Simulation summary

r2SCAN predicts that W10O29 (P2/m) (+1.2% shear strain between [001] and [010]) (remark: doubtful: the cells may differ in a second way, such as a distortion that only some of them made, so their differences needn't come from the stated change) has an E(ε) − E(0) of -0.175 meV atom⁻¹.
LDA predicts that Ir7Ge2Si2 (P3m1) has a density of states within about 0.4 eV of the Fermi energy of 0.573 states/eV per atom.
mBEEF gives BaFeO6Se (P312) a magnetic moment of 0.22 μB per atom.
PBEsol gives Li3Tl intermetallic (Fm-3m) a density of states within about 0.2 eV of the Fermi energy of 0.380 states/eV per atom, a Fermi velocity averaged over the Fermi surface of 8.680 10⁵ m/s, a Hill shear modulus of 14.98 GPa, a modulus of elasticity (Hill average) of 37.66 GPa, a C11 of 33.38 GPa and a C12 of 21.98 GPa.